Zn2Au2Pt3Pd (I4mm, tetragonal)
functional: HSE03+SOC
remark: doubtful: it includes the strain energy of another functional's geometry
energy of mixing ΔE_mix (reference states: Pd2AuZn and Pt2AuZn, both in space group P4/mmm): 2.271 meV/atom